DFT results

Formula & Space group & Method & Result \\
\hline
CsPb2ClF4 & No. 99 & r2SCAN+rVV10 & largest coupling of a longitudinal thickness vibration 7.1 %; largest longitudinal piezoelectric strain coefficient 33.8 pC/N; largest longitudinal piezoelectric stress coefficient 0.78 C/m²; largest longitudinal piezoelectric voltage coefficient 184.6 mV m/N; hydrostatic piezoelectric coefficient 4.7 pC/N; largest piezoelectric shear coefficient 85.4 pC/N \\
Ba3ZnO4 & No. 160 & r²SCAN & largest coupling of a longitudinal thickness vibration 4.2 %; largest longitudinal piezoelectric strain coefficient 17.6 pC/N; largest longitudinal piezoelectric stress coefficient 0.91 C/m²; largest transverse coefficient e31,f of a clamped film 1.08 C/m²; largest longitudinal piezoelectric voltage coefficient 90.3 mV m/N; largest harvesting figure e31,f²/ε 6.5 GPa \\
KCN & No. 44 & r²SCAN & largest coupling of a longitudinal thickness vibration 1.3 %; largest longitudinal piezoelectric stress coefficient 0.11 C/m² \\
CaNbO3(OH) & No. 4 & r²SCAN & largest coupling of a longitudinal thickness vibration 31.5 %; largest longitudinal piezoelectric strain coefficient 56.3 pC/N; largest longitudinal piezoelectric stress coefficient 3.77 C/m²; largest transverse coefficient e31,f of a clamped film 5.18 C/m²; largest longitudinal piezoelectric voltage coefficient 117.3 mV m/N; largest harvesting figure e31,f²/ε 66.9 GPa \\
CaZrO3 & No. 161 & r²SCAN & largest coupling of a longitudinal thickness vibration 7.9 %; largest longitudinal piezoelectric strain coefficient 11.9 pC/N; largest longitudinal piezoelectric stress coefficient 1.86 C/m²; largest transverse coefficient e31,f of a clamped film 1.05 C/m²; largest longitudinal piezoelectric voltage coefficient 53.9 mV m/N; largest harvesting figure e31,f²/ε 5.2 GPa \\
NaNbO3 & R3c & r²SCAN & largest coupling of a longitudinal thickness vibration 36.9 %; largest longitudinal piezoelectric strain coefficient 86.4 pC/N; largest longitudinal piezoelectric stress coefficient 5.72 C/m²; largest transverse coefficient e31,f of a clamped film 7.40 C/m²; largest longitudinal piezoelectric voltage coefficient 93.3 mV m/N; largest harvesting figure e31,f²/ε 61.6 GPa \\
AgGeBr3 & No. 161 & r2SCAN+rVV10 & largest coupling of a longitudinal thickness vibration 6.3 %; largest longitudinal piezoelectric strain coefficient 31.9 pC/N; largest longitudinal piezoelectric stress coefficient 0.59 C/m²; largest longitudinal piezoelectric voltage coefficient 193.0 mV m/N; hydrostatic piezoelectric coefficient 9.0 pC/N; largest piezoelectric shear coefficient 35.0 pC/N \\
Ba(OH)Cl & No. 186 & r2SCAN+rVV10 & largest coupling of a longitudinal thickness vibration 1.3 %; largest longitudinal piezoelectric strain coefficient 12.2 pC/N; largest longitudinal piezoelectric stress coefficient 0.18 C/m²; largest transverse coefficient e31,f of a clamped film 0.33 C/m²; largest longitudinal piezoelectric voltage coefficient 196.1 mV m/N; largest harvesting figure e31,f²/ε 1.7 GPa \\
Ca2ScNbO6 & No. 146 & r²SCAN & largest coupling of a longitudinal thickness vibration 14.4 %; largest longitudinal piezoelectric strain coefficient 18.0 pC/N; largest longitudinal piezoelectric stress coefficient 2.87 C/m²; largest transverse coefficient e31,f of a clamped film 1.14 C/m²; largest longitudinal piezoelectric voltage coefficient 59.3 mV m/N; largest harvesting figure e31,f²/ε 4.5 GPa \\
CaBO2(OH) & P21 & r²SCAN & largest coupling of a longitudinal thickness vibration 1.0 %; largest longitudinal piezoelectric strain coefficient 1.9 pC/N; largest longitudinal piezoelectric stress coefficient 0.34 C/m²; largest transverse coefficient e31,f of a clamped film 0.21 C/m²; largest longitudinal piezoelectric voltage coefficient 33.2 mV m/N; largest harvesting figure e31,f²/ε 0.7 GPa \\
V2O5 & No. 9 & r²SCAN & largest coupling of a longitudinal thickness vibration 14.9 %; largest longitudinal piezoelectric strain coefficient 33.9 pC/N; largest longitudinal piezoelectric stress coefficient 0.82 C/m²; largest transverse coefficient e31,f of a clamped film 0.63 C/m²; largest longitudinal piezoelectric voltage coefficient 201.5 mV m/N; largest harvesting figure e31,f²/ε 2.4 GPa \\
Na2SrSnSe4 & Fmm2 & r2SCAN+rVV10 & largest coupling of a longitudinal thickness vibration 30.5 %; largest longitudinal piezoelectric stress coefficient 1.30 C/m²; largest transverse coefficient e31,f of a clamped film 1.87 C/m²; largest harvesting figure e31,f²/ε 15.9 GPa; largest coupling of a shear thickness vibration 63.5 % \\
AgGaI4 & No. 82 & r2SCAN+rVV10 & largest coupling of a longitudinal thickness vibration 0.8 %; largest longitudinal piezoelectric strain coefficient 7.2 pC/N; largest longitudinal piezoelectric stress coefficient 0.10 C/m²; largest transverse coefficient e31,f of a clamped film 0.13 C/m²; largest longitudinal piezoelectric voltage coefficient 134.9 mV m/N; largest harvesting figure e31,f²/ε 0.3 GPa \\
SrZn2O3 & No. 36 & r²SCAN & largest coupling of a longitudinal thickness vibration 7.9 %; largest longitudinal piezoelectric strain coefficient 16.4 pC/N; largest longitudinal piezoelectric stress coefficient 1.20 C/m²; largest transverse coefficient e31,f of a clamped film 1.42 C/m²; largest longitudinal piezoelectric voltage coefficient 123.4 mV m/N; largest harvesting figure e31,f²/ε 18.5 GPa \\
CsNa2Li2Cl5 & No. 38 & r²SCAN & largest coupling of a longitudinal thickness vibration 19.3 %; largest longitudinal piezoelectric strain coefficient 37.4 pC/N; largest longitudinal piezoelectric stress coefficient 0.61 C/m²; largest transverse coefficient e31,f of a clamped film 0.42 C/m²; largest longitudinal piezoelectric voltage coefficient 439.1 mV m/N; largest harvesting figure e31,f²/ε 2.4 GPa \\
ZrTiO4 & No. 29 & r²SCAN & largest coupling of a longitudinal thickness vibration 0.6 %; largest longitudinal piezoelectric strain coefficient 6.3 pC/N; largest longitudinal piezoelectric stress coefficient 0.97 C/m²; largest transverse coefficient e31,f of a clamped film 1.77 C/m²; largest longitudinal piezoelectric voltage coefficient 15.4 mV m/N; largest harvesting figure e31,f²/ε 7.8 GPa \\